Computed values

With LAK, we obtain for niobium telluride (Nb5Te4) [#87] (at the r2SCAN equilibrium geometry) a specific Sharvin conductance, (001) plane of 0.407 ×10¹⁵ S/m², a specific Sharvin conductance, (100) plane of 0.277 ×10¹⁵ S/m², a specific Sharvin conductance, (110) plane of 0.279 ×10¹⁵ S/m², a specific Sharvin conductance, (101) plane of 0.392 ×10¹⁵ S/m² and a specific Sharvin conductance, (111) plane of 0.380 ×10¹⁵ S/m². With HISS, we obtain for interstitial H near the interface of amorphous SiO2 on amorphous InGaZnO4 (model 2) (5.0 Å into the amorphous SiO2 from interface 2, bonded to 1 O at charge +1, bonded to 1 Si at charge -1, Fermi level at the VBM of amorphous InGaZnO4, against H2 molecules) (remark: one site in one model; not checked against measurements) a ΔH_f (q = +1) of -2.75 eV, a ΔH_f (q = 0) of 2.98 eV and a ΔH_f (q = -1) of 5.42 eV. Calculations on the reaction cyclo[C(CC)CCHCHCHCH]* → cyclo[C(CC)CCCHCHCH]* + H* on Ru(10-15) with harmonic transition-state theory on optB88-vdW//rev-vdW-DF2 (remark: the same calculation in rev-vdW-DF2 missed its lab check on barriers) yield a log10 k_f(200 °C) in s⁻¹ of 6.9, a log10 k_f(300 °C) in s⁻¹ of 8.1, a log10 k_f(400 °C) in s⁻¹ of 8.9 and a log10 of the backward rate constant in site⁻¹ s⁻¹ at 300 °C and unit coverages of 7.3. With HSE06-D3(BJ)//r²SCAN+rVV10, we obtain for the reaction C4H12NSi* + H2O → C4H13NOSi + H* at a full inhibitor layer of bis(dimethylamino)dimethylsilane (bound by SiMe2(NMe2)2 + H* → SiC4H12N* + C2H7N; 1.4 per nm²) on native copper oxide modeled as Cu2O(100) with 5.6 bridging OH nm⁻² (in-plane cell area 1.43 nm²) (remark: r2SCAN+rVV10 missed its lab check on layers' densities and losses) a reaction barrier from the adsorbed state of 1.82 eV, an apparent barrier (transition state vs. separated reactants) of 1.28 eV, a ΔE_r for forming the adsorbed products from the non-interacting reactants of -0.01 eV, an E(separated products) − E(separated reactants) of 1.10 eV and a product desorption energy of 1.10 eV. Calculations on a Zn atom (bonded to 4 O; 3.87 Å from the defect) at an O vacancy (charge 0; the missing O was bonded to 2 Ga and 1 Zn; nearest metals Ga at 1.6 Å, Ga at 1.7 Å, Zn at 1.8 Å, Ga at 3.7 Å and Zn at 3.9 Å) in a-In–Ga–Zn–O with cation ratio In:Ga:Zn = 1:3:2 with HSE06 on r²SCAN geometries (remark: such values missed their lab check; a learned potential made the glass) yield a ⁶⁷Zn quadrupolar coupling constant C_Q of 26.5 MHz. With r²SCAN+rVV10, we obtain for tetragonal (P42/nmc) HfO2 with Gd on 6.25% of the cation sites, Ti on 3.12% of the cation sites and compensating vacancies on 1.56% of the O sites (stress-free, one quasi-random Hf29Gd2TiO63 cell) an average volume per cation of 33.20 Å³. Calculations on the N interstitial (N_i) in ordered InAs0.25P0.75 [#215] (ordered alloy) with r²SCAN+rVV10 with HSE06 band edges (remark: a lower state may be missing) yield a most positive stable charge of 1 e and a lower limit of the stable charge states of 0.00 e. Calculations on cyclo[CCCHCHCHCH] adsorbed on Al-terminated RuAl(100) with rev-vdW-DF2 (remark: this method missed its lab check) yield an energy of formation from CH4(g) and H2(g) of 6.62 eV. With r2SCAN, we obtain for Si-site vanadium in beta-silicon nitride (total magnetic moment 1 μB for q = 0 and 2 μB for q = -1) (remark: such barriers missed their lab check, and real ones can be far lower) a classical barrier to electron trapping by the defect in charge state 0, from configuration-coordinate curves of 1.31 eV, a Marcus electron-capture barrier, q = 0 of 1.23 eV and an activation barrier for capture of a hole at charge -1, Marcus model of 0.93 eV. With LAK, we obtain for hafnium copper germanide (HfCuGe2) [#129] (at the r2SCAN equilibrium geometry) a specific Sharvin conductance, (001) plane of 0.416 ×10¹⁵ S/m², a specific Sharvin conductance, (100) plane of 0.613 ×10¹⁵ S/m², a specific Sharvin conductance, (110) plane of 0.559 ×10¹⁵ S/m², a specific Sharvin conductance, (101) plane of 0.594 ×10¹⁵ S/m² and a specific Sharvin conductance, (111) plane of 0.558 ×10¹⁵ S/m². Calculations on polar o-HfO2 with 12.5% of the cations replaced by Gd and 3.12% of the O sites left vacant as compensation ((111)-oriented film at -2% biaxial strain, single Hf28Gd4O62 special quasirandom structure) with r²SCAN+rVV10 (remark: not checked against measurements) yield a cell parameter a of 5.208 Å, a lattice constant b of 5.038 Å and a lattice constant c of 5.103 Å. With PBE0-D3(BJ)//ωB97X-D3(BJ), we obtain for the electron-induced loss of a singly charged bromine cation from gas-phase CrO2Br leaving neutral CrO2 and 2 free electrons (remark: not checked against measurements) a thermochemical threshold at 0 K of 14.68 eV. With PBEsol ΔSCF on r²SCAN+rVV10 geometries, we obtain for a surface Ni atom (bonded to H, 6 Al and 4 Ni; 0.2 Å below the adsorbate-free surface's top heavy atom) beside reacted B2H6 (split into B2H5 (on Al and Ni) and H (on Ni)) on clean NiAl(110) surface (coverage 1.08 × 10¹⁴ cm⁻²) (remark: its lab check passed, but had no case like this; other products may be lower) a binding energy of the Ni 2p3/2 photoemission line (zero at the Fermi level, calibrated using one measured line) of 852.71 eV and a XPS chemical shift of Ni 2p3/2 from the substrate component of -0.16 eV. With RPBE//rev-vdW-DF2, we obtain for N(CH3)2 transfer from Al(N(CH3)2)3F* to the Al/Rh-terminated RhAl(110) surface to give Al(N(CH3)2)2F* and N(CH3)2* (remark: DFT didn't follow the whole path) an E_a from the adsorbed reactant of 0.42 eV. With r²SCAN+rVV10, we obtain for a free-standing (001) slab of polar orthorhombic (Pca21) Hf0.5Zr0.5O2 with 8 cation layers (c is the polar axis, cation planes alternate between Hf and Zr, top and bottom surfaces each gain 2 H2O per cell (26 Å²), face names follow the as-cut polarization) (remark: not checked against measurements; the film left that phase as it relaxed, and what it became depends on the search) a Δd_7,8/d_bulk (cation layers counted from the positive-polarization face) of 9.4 %. Calculations on a single In atom inserted into an organosilicate glass network (SiCOH) with a 2:3 ratio of methyl groups to Si atoms (charge state 0, averaged over the lowest-energy site in each cell) with r²SCAN+rVV10 on r²SCAN geometries (remark: not checked against measurements; the glass is a bond-switching model) yield a dissolution energy relative to bulk In of 2.12 eV and an insertion energy relative to an isolated In atom of -0.53 eV. With RPBE//rev-vdW-DF2, we obtain for SiH3Br adsorbed on W(110) (remark: the same calculation in rev-vdW-DF2 missed its lab check on binding energies; some starts fell apart, so it may be short-lived) a free energy of adsorption with harmonic vibrational contributions at 200 °C and 10 Pa of -0.88 eV, a free energy of adsorption with harmonic vibrational contributions at 300 °C and 10 Pa of -0.62 eV and a free energy of adsorption with harmonic vibrational contributions at 400 °C and 10 Pa of -0.37 eV. Calculations on a freestanding 6-cation-layer (-201) slab cleaved from bulk C2/m β-Ga2O3 (orientation referred to a 12.2 Å × 3.0 Å × 5.8 Å cell, 2×1 periodic cell, after adsorption of 4 H2O per 45 Å² on each face) with r²SCAN+rVV10 (remark: the same calculation in HSE06 missed its lab check; some molecules are loosely bound and turn easily; sensitive to the arrangement of H; the k-mesh can miss a band edge) yield an ionization energy (IE) from the bulk VBM to the mean vacuum level of the two faces of 7.11 eV. With HSE06 ΔSCF, we obtain for an Al atom (bonded to 4 O at 1.75 to 1.81 Å; 2.1 Å from the defect's centre; 2.0 Å into the amorphous Al2O3 from the interface) at an O vacancy (charge +2; 1.2 Å into the amorphous Al2O3 from the interface) in a stack of bixbyite-In2O3(001)/a-Al2O3 heterostructure (remark: atoms' shifts narrowly missed their lab check; one small model of the interface; the frozen core made Al's shifts 12% off in test molecules; not converged with the cell's size) an Al 2p chemical shift from the average binding energy in the bulk-like region of the amorphous Al2O3 in the absence of the defect of 0.96 eV. Calculations on the initial uptake of (2,4-dimethylpentadienyl)(ethylcyclopentadienyl)ruthenium after the inhibitor trimethoxy(propyl)silane (100 Pa; a full layer wherever it stays) on Ru(0001) (bare) versus SiOCH, represented by methylated amorphous SiO2 with 2.8 Si–CH3 and 1.4 OH per nm² (precursor pressure of 10 Pa) with transition-state theory on r²SCAN+rVV10 (no better than guessing on published processes) (remark: this method missed its lab check on sticking probabilities; first steps on ideal surfaces, not a film's selectivity; one patch of a glass that a learned potential made; the slab may have a lower form; this approach missed its lab check on selectivity; uptake on Ru(0001) may be too high; uptake on SiOCH may be too low) yield a log10 of the Ru(0001)/SiOCH uptake rate ratio at 250 °C of -3.8 and a log10 of the Ru(0001)/SiOCH uptake rate ratio at 350 °C of -3.7. With CCSD(T)//PBE0-D3(BJ), we obtain for the gas-phase reaction ZnHPh → Zn + C6H6 (remark: not checked against measurements; a large T1 diagnostic) a one-step enthalpic barrier at 298 K of 333.4 kJ mol⁻¹. Calculations on an excess Ru atom in non-crystalline Si4O5N2 (averaged over the lowest-energy site in each cell) with DD-PBE0 on r²SCAN geometries (remark: not checked against measurements; a learned potential made the glass; this method may prefer other sites) yield a (3+/2+) charge transition level above the VBM of 0.83 eV and a (2+/+) charge transition level above the VBM of 2.03 eV. With r2SCAN, we obtain for the antipolar Pbca phase of Hf0.5Zr0.5O2 with La substituted on 6.25% of the cation sites and 1.56% of the O sites vacant for charge compensation (coherent with the (111) plane of the polar phase at +3% biaxial strain, in its own most stable orientation, one SQS supercell (Hf15Zr15La2O63)) (remark: not checked against measurements) a pseudocubic short-axis length of 5.151 Å, a median of the three pseudocubic lattice parameters of 5.162 Å and a longest pseudocubic lattice parameter of 5.335 Å. With collision-limit rate theory on PBE0-D3(BJ)//ωB97X-D3(BJ), we obtain for the ligand redistribution ScBr3(g) + Al(CH3)3(g) → Sc(CH3)Br2(g) + Al(CH3)2Br(g) (remark: not checked against measurements; no saddle was found, and the real rate may be far lower; the pair may be trapped as a complex) a log10 of an upper limit on the rate constant (cm³ molecule⁻¹ s⁻¹) at 100 °C in the high-pressure limit of -14.4, a log10 of an upper limit on the rate constant (cm³ molecule⁻¹ s⁻¹) at 200 °C in the high-pressure limit of -13.0, a log10 of an upper limit on the rate constant (cm³ molecule⁻¹ s⁻¹) at 300 °C in the high-pressure limit of -12.1 and a log10 of an upper limit on the rate constant (cm³ molecule⁻¹ s⁻¹) at 400 °C in the high-pressure limit of -11.4.